Computed values

Calculations on the reaction MoH((CH3)3CN)2Cl* → Mo((CH3)3CN)2Cl* + H* on Mo(110) with RPBE//rev-vdW-DF2 (remark: this method puts whole depositions too far uphill; a ligand is bound by another atom than usual) yield a reaction energy with each species adsorbed separately of 0.10 eV.
Calculations on Cl abstraction from SiCl2OC(CH3)(CHC(CH3)(O))* by the Ru/Si-terminated CsCl-type RuSi(110) surface to give SiClOC(CH3)(CHC(CH3)(O))* and Cl* with optB88-vdW//rev-vdW-DF2 (remark: not checked against measurements) yield a reaction energy with each species adsorbed separately of 0.49 eV.
Calculations on the reaction Al(Me-amd)(CH3)2* → Al(CH3)2* + Me-amd* on Al/Ir-terminated IrAl(110) (Me-amd: N,N'-dimethylacetamidinate) with optB88-vdW//rev-vdW-DF2 (remark: this method puts whole depositions too far uphill) yield a reaction energy with each species adsorbed separately of 0.16 eV.
Calculations on N(CH3)3 transfer from adsorbed AlH(N(CH3)3) to the Cu(111) surface (leaving adsorbed AlH) with rev-vdW-DF2 (remark: this method puts whole depositions too far uphill) yield a reaction energy with each species adsorbed separately of 0.27 eV.
With ωB97M-V//r2SCAN+rVV10, we obtain for the reaction Si-H* + PH2(tBu) → Si-PH(tBu)* + H2 (PH2(tBu) = (tert-butyl)phosphine) on Si(100)-(2×1), with one H on each dimer atom (1.18 nm² cell) (remark: not checked against measurements; the gaseous product is hardly bound there) an energy of the adsorbed products relative to the separated reactants of -0.09 eV.
Calculations on the etch step (*O)3Si(OCH3) + HF(g) + H2O(g) → (*O)2SiF(OCH3) + *OH + H2O(g) (HF breaking the Si-O back bond, with H2O as the proton's relay) on low-cristobalite SiO2(101) carrying 4.9 single silanol (≡Si–OH) sites per nm² (cell area 1.63 nm²) with HSE06-D3(BJ)//r2SCAN+rVV10 with a ωB97M-V cluster correction (remark: not checked against measurements; the product is barely a minimum) yield a reaction energy before product desorption (relative to isolated reactants) of -0.17 eV.
Calculations on Al(CH3CH(CH2)CH3)Cl2* decomposition to Al(CH3CH(CH2)CH3)Cl* + Cl* over the Al/Sc-terminated (111) surface of Al3Sc with r2SCAN+rVV10//rev-vdW-DF2 (remark: this method puts whole depositions too far uphill) yield a reaction energy with each species adsorbed separately of -0.22 eV.
Calculations on the reaction Si-N + CH3OH → Si-OCH3 + H-N of one molecule with one Si-N bond in hydrogenated amorphous silicon carbon nitride (SiCN:H) with 39 at.% H (model composition Si36N22C28H54) (for a single 1.75 Å bond selected for its low transition-state energy, attacked Si coordinated by 1 H and 3 N, leaving N by 3 Si at 113° and 122° to that bond) with r2SCAN+rVV10 (remark: this method missed its lab check on reaction energies; the glass is a bond-switching model) yield a ΔE_r with respect to the isolated gas molecule and the empty glass host (exothermic if < 0) of -0.33 eV.
With RPBE//rev-vdW-DF2, we obtain for the reaction WOCl4* + AlH2* → WOCl3* + AlH2Cl* on W(110) (remark: this method puts whole depositions too far uphill) a reaction energy with each species adsorbed separately of -1.73 eV.
Calculations on CCHC(a) → CHC(a) + C(a) on the ruthenium (0001) surface with rev-vdW-DF2 (remark: not checked against measurements) yield a reaction energy with each species adsorbed separately of -0.33 eV.
Calculations on CH3(a) → CH2(a) + H(a) on the Rh(111) facet with RPBE//rev-vdW-DF2 (remark: not checked against measurements) yield a reaction energy with each species adsorbed separately of -0.14 eV.
Calculations on splitting of SiH3N(CH3)2* into N(CH3)2* + SiH3* on the mixed cobalt/silicon-terminated CoSi(100) surface with optB88-vdW//rev-vdW-DF2 (remark: not checked against measurements) yield a reaction energy with each species adsorbed separately of 0.06 eV.